Simulation summary

α-cristobalite SiO2(101) slab with 4.9 single Si–OH groups per square nanometer of surface, reaction O-H* + B(OMe)3 → O-B(OMe)2* + MeOH (first ligand exchange), computational cell spanning 1.63 nm^2
functional: r2SCAN+rVV10
length of the new boron–oxygen bond in the reaction product: 1.36 angstrom